crystal  symmetry  functional  computed E_gap [eV]
Al2AsSb  P-4m2  PBEsol  0.00